Q: What does PBEsol give for AgCuAl2O4 (silver copper aluminum oxide) (space group P-6m2) ((0001)-plane biaxial strain: -3.6%)?
A: The static dielectric constant ε0 is 10.6.

Q: What does r2SCAN give for GaAlWO6 (gallium aluminum tungsten oxide) (space group P-31c)?
A: The static dielectric constant ε0 is 31.8.

Measurements on Ba2ScNbO6 (phase not stated) find a static permittivity of 35.7 (ceramic, microwave).
Q: What does r2SCAN give for double perovskite Ba2ScNbO6 (space group Fm-3m) (remark: doubtful: two programs disagree under PBEsol)?
A: The static dielectric constant ε0 is 47.3.

Task: estimate the PBEsol result for NaLi2O3 (space group R32).
Answer: static dielectric constant ε0 24.8

Task: estimate the PBEsol result for HfTiSn2C4 (space group P3m1) (-1% biaxial strain in the (11-20) plane) (remark: doubtful).
Answer: static dielectric constant ε0 18.6

Q: What does r2SCAN give for ordered BaSe0.25Te0.75 (space group Pmmm) (under 6 GPa pressure)?
A: The static dielectric constant ε0 is 10.6.

Task: estimate the r2SCAN result for Ba2S3 (barium sulfide) (space group Cmc21).
Answer: static dielectric constant ε0 17.7

Q: What does r2SCAN give for K2PtS2 (potassium platinum sulfide) (space group Immm) (under biaxial strain of +3% in the (010) plane, other dimensions fixed)?
A: The static dielectric constant ε0 is 9.6.

Task: estimate the PBEsol result for CsAlC2S6 (space group R-3) (remark: doubtful).
Answer: static dielectric constant ε0 10.3

Q: What does r2SCAN give for CsKNaLiTe2 (space group Pmm2)?
A: The static dielectric constant ε0 is 10.0.

Q: What does PBEsol give for ordered AlAs0.5Sb0.5 (space group I-42d) (remark: doubtful)?
A: The static dielectric constant ε0 is 12.7.

Q: What does r2SCAN give for ordered Al0.8Ga0.2N (space group Immm) ((001)-plane biaxial strain: -1.2%)?
A: The static dielectric constant ε0 is 20.0.

Task: estimate the r²SCAN+D4 result for CsC (cesium carbide) (space group P-62m).
Answer: static dielectric constant ε0 9.4

Task: estimate the PBEsol result for ZnCdSSe (space group Cm) (at 1.5 GPa) (remark: doubtful).
Answer: static dielectric constant ε0 9.7

Task: estimate the PBEsol result for BaSr2CaSe4 (barium strontium calcium selenide) (space group P2/m).
Answer: static dielectric constant ε0 13.4

Q: What does r2SCAN give for K2H2S (space group C2/c)?
A: The static dielectric constant ε0 is 7.2.

Task: estimate the r2SCAN result for Cu2B2S3Se (space group C2) ((001)-plane biaxial strain: -2%).
Answer: static dielectric constant ε0 9.3

In the lab, unstrained CaGe2O5 (phase not stated) shows a static permittivity of 10.9 (ceramic, at 10 GHz).
Q: What does r2SCAN give for monoclinic CaGe2O5 ((001)-plane biaxial strain: -1%)?
A: The static dielectric constant ε0 is 11.3.

Q: What does r2SCAN give for Li2PbI4 (lithium lead iodide) (space group C2/m)?
A: The static dielectric constant ε0 is 10.4.

Q: What does r2SCAN give for Ca3PBr3 (space group Pm-3m) (ε_[001] = -1%, uniaxial)?
A: The static dielectric constant ε0 is 10.1.

Q: What does PBEsol give for Rb2NaLiZn2O4 (space group Cm)?
A: The static dielectric constant ε0 is 11.3.

Q: What does PBEsol give for Be3MgCd2Se6 (beryllium magnesium cadmium selenide) (space group C2)?
A: The static dielectric constant ε0 is 9.4.

Q: What does PBEsol give for Rb2ZnGeSe4 (space group I-42m) ((100)-plane biaxial strain: -1%)?
A: The static dielectric constant ε0 is 8.9.

Q: What does PBEsol give for Mg2HgZnTe4 (magnesium mercury zinc telluride) (space group I-42m) (remark: doubtful)?
A: The static dielectric constant ε0 is 11.7.

Q: What does PBEsol give for Tl2CdPbBr6 (thallium cadmium lead bromide) (space group R3)?
A: The static dielectric constant ε0 is 16.2.

Q: What does PBEsol give for MgCdZn2O4 (space group P-42m) (remark: doubtful)?
A: The static dielectric constant ε0 is 9.7.

Q: What does LDA give for zircon-type LuVO4 (space group I41/amd) (at 6 GPa)?
A: The static dielectric constant ε0 is 10.7.

Q: What does r2SCAN give for Sc2ZnGeN4 (space group I-4)?
A: The static dielectric constant ε0 is 11.7.

Q: What does PBEsol give for ordered Ga0.25Al0.75As (space group P3m1) (remark: doubtful)?
A: The static dielectric constant ε0 is 12.4.

Q: What does PBEsol give for K3Zn2F7 (potassium zinc fluoride) (space group I4/mmm)?
A: The static dielectric constant ε0 is 8.9.

Q: What does PBEsol give for Mg3NBi (space group Pm-3m) (remark: doubtful)?
A: The static dielectric constant ε0 is 36.3.

Task: estimate the PBEsol result for HgZn2S3 (mercury zinc sulfide) (space group P63mc) (remark: doubtful).
Answer: static dielectric constant ε0 11.7